First-principles data

Q: What does MS-B86bl give for a neutral Sb-site vacancy (VSb) in GaGeSb (space group P-3m1) (24-atom cell, from the pure elements) (remark: doubtful: it includes the strain energy of another functional's geometry)?
A: The formation enthalpy is 2.11 eV.

Q: What does DFT-r2SCAN give for a neutral Co vacancy in RuIr2Co (space group I-4m2) (32-atom cell, from the pure elements) (remark: doubtful: the cells may be in different spin or electronic states, so their differences needn't come from the stated change)?
A: The formation enthalpy is 1.49 eV.

Task: estimate the SevenNet-0 (machine-learned potential) result for a neutral Co vacancy in MgCoB (space group P4/nmm) (24-atom cell, from the pure elements) (remark: doubtful: it relaxed to a cell whose proportions differ from the given one's by over 8%).
Answer: formation enthalpy 1.82 eV

Task: estimate the DFT-PBEsol result for a neutral interstitial H atom (H_{i}) in Au5In3 (space group Cmcm) (32-atom cell, Au-rich).
Answer: formation enthalpy 0.43 eV

Task: estimate the rMS-RPBEl result for a neutral P-site vacancy (VP) in MgBe2P2 (space group P-3m1) (45-atom cell, from the pure elements).
Answer: formation enthalpy 3.88 eV

Q: What does DFT-r2SCAN give for neutral antisite Sr on the Pd sublattice (SrPd) (7-fold site) in Sr3Pd8Au (space group C2/m) (36-atom cell, from the pure elements)?
A: The formation enthalpy is 0.77 eV.

Q: What does DFT-HSE06 give for a neutral Ti-site vacancy (VTi) in TiWMn4 (space group F-43m) (24-atom cell, from the pure elements) (remark: doubtful: it includes the strain energy of another functional's geometry)?
A: The formation enthalpy is 3.82 eV.

Q: What does SevenNet-0 (machine-learned potential) give for a neutral N-site vacancy (VN) (next to 6 La) in La3Ni2N3P2 (space group I4/mmm) (50-atom cell, from the pure elements)?
A: The formation enthalpy is 2.07 eV.

Task: estimate the optPBE-vdW result for a neutral Sn-site vacancy (VSn) in Nb2CuSn (space group P4/mmm) (32-atom cell, from the pure elements) (remark: doubtful: it includes the strain energy of another functional's geometry).
Answer: formation enthalpy 2.76 eV

Task: estimate the DFT-r2SCAN result for neutral antisite Hf on the Zr sublattice (HfZr) (next to 6 Bi, 2 Hf and 2 Zr) in ordered Hf0.25Zr0.75Bi (space group Pmmn) (32-atom cell, from the pure elements).
Answer: formation enthalpy 0.46 eV

Q: What does DFT-PBEsol give for a neutral Al vacancy in PdCuAl2 (space group P4/mmm) (32-atom cell, from the pure elements) (remark: doubtful)?
A: The formation enthalpy is 1.38 eV.

Q: What does DFT-HSE06 give for a neutral Ca self-interstitial (Ca_{i}) in Ba5Ca (space group P4/mmm) (24-atom cell, Ca-rich) (remark: doubtful: it includes the strain energy of another functional's geometry)?
A: The formation enthalpy is 1.65 eV.

Task: estimate the DFT (LDA) result for a neutral N-site vacancy (VN) (site 7 of 8) in ScIn6GaN8 (space group Pm) (32-atom cell, from the pure elements) (remark: doubtful: it includes the strain energy of another functional's geometry).
Answer: formation enthalpy 2.64 eV

Q: What does r2SCAN+SOC give for a neutral In-site vacancy (VIn) (8-fold site) in La9Ru4In5 (space group I4/mmm) (36-atom cell, from the pure elements) (remark: doubtful: it includes the strain energy of another functional's geometry)?
A: The formation enthalpy is 2.25 eV.

Task: estimate the r2SCAN+SOC result for a neutral Zr-site vacancy (VZr) (site 3 of 4) in Zr7C2N5 (space group C2/m) (42-atom cell, from the pure elements) (remark: doubtful: it includes the strain energy of another functional's geometry).
Answer: formation enthalpy 5.72 eV

Task: estimate the DFT-HSE06 result for a neutral As-site vacancy (VAs) (site 5 of 6) in Ga6AlAs6Sb (space group R3m) (42-atom cell, from the pure elements) (remark: doubtful: it includes the strain energy of another functional's geometry).
Answer: formation enthalpy 3.77 eV

Q: What does vdW-DF2 give for a neutral S vacancy (site 2 of 2) in ZrPt2S2Te4 (space group P3m1) (36-atom cell, from the pure elements) (remark: doubtful: it includes the strain energy of another functional's geometry)?
A: The formation enthalpy is 1.31 eV.

Task: estimate the DFT-r2SCAN result for a neutral H interstitial in Sn3PS4F3 (space group R3) (33-atom cell, from the pure elements) (remark: doubtful: it includes the strain energy of another functional's geometry).
Answer: formation enthalpy 0.76 eV

Task: estimate the r2SCAN+D3(BJ)-ATM result for a neutral S vacancy in AuAlS2 (space group P42/m) (32-atom cell, from the pure elements).
Answer: formation enthalpy 2.24 eV

Q: What does DFT-HSE06 give for a neutral F-site vacancy (VF) in LiRuF6 (space group P312) (24-atom cell, from the pure elements) (remark: doubtful: it includes the strain energy of another functional's geometry)?
A: The formation enthalpy is 3.01 eV.

Task: estimate the DFT-HSE06 result for a neutral Si-site vacancy (VSi) (site 2 of 3) in Ba2Au2Al6Si3 (space group I4mm) (26-atom cell, from the pure elements) (remark: doubtful: it includes the strain energy of another functional's geometry).
Answer: formation enthalpy 0.82 eV

Q: What does DFT-PBEsol give for a neutral As-site vacancy (VAs) (site 1 of 2) in ordered NbAs0.25P0.75 (space group Pmm2) (32-atom cell, from the pure elements) (remark: doubtful)?
A: The formation enthalpy is 3.81 eV.

Task: estimate the SevenNet-l3i5 (machine-learned potential) result for a neutral O-site vacancy (VO) (next to 1 Hf, 1 Ti and 1 Zr) in HfZr2TiO8 (space group C2/m) (36-atom cell, from the pure elements).
Answer: formation enthalpy 5.57 eV

Q: What does SevenNet-l3i5 (machine-learned potential) give for a neutral Ag-site vacancy (VAg) (site 2 of 4) in Pt3Ag2 (space group P1) (30-atom cell, Pt-rich)?
A: The formation enthalpy is 0.97 eV.

Q: What does DFT (LDA) give for a neutral F interstitial in InAlPAs (space group I212121) (32-atom cell, from the pure elements) (remark: doubtful: it includes the strain energy of another functional's geometry)?
A: The formation enthalpy is -2.50 eV.

Task: estimate the DFT-HSE06 result for a neutral Al-site vacancy (VAl) (5-fold site) in La2AuZn4Al3 (space group P-4m2) (30-atom cell, from the pure elements) (remark: doubtful: it includes the strain energy of another functional's geometry).
Answer: formation enthalpy 1.54 eV

Task: estimate the DFT-r2SCAN result for a neutral As vacancy in In2Ga2P3As (space group Fmm2) (32-atom cell, from the pure elements).
Answer: formation enthalpy 2.87 eV

Q: What does DFT-PBEsol give for a neutral Pt vacancy in FePtNi2 (space group I4/mmm) (32-atom cell, from the pure elements)?
A: The formation enthalpy is 2.13 eV.

Task: estimate the PET-MAD-S 1.6 (machine-learned potential) result for neutral antisite Mo on the W sublattice (MoW) (site 2 of 2) in NbW4MoC6 (space group P-6m2) (48-atom cell, from the pure elements).
Answer: formation enthalpy 0.14 eV

Task: estimate the DFT-PBEsol result for a neutral Hf-site vacancy (VHf) (site 1 of 2) in Hf4ZnC2Sb (space group P-6m2) (32-atom cell, from the pure elements).
Answer: formation enthalpy 3.91 eV

Task: estimate the SevenNet-0 (machine-learned potential) result for a neutral In-on-Sc antisite (12-fold site) in Sc5InAl2 (space group I4/mcm) (32-atom cell, from the pure elements).
Answer: formation enthalpy 0.11 eV

Q: What does r2SCAN+D4 give for a neutral Ga vacancy in La4GaSb (space group C2/c) (24-atom cell, from the pure elements)?
A: The formation enthalpy is 2.30 eV.